Calculated properties

According to DFT-PBEsol, YRh$_6$Si$_3$B [P-6m2, No. 187] has a total magnetic moment per atom of 0.0 μ_B/atom.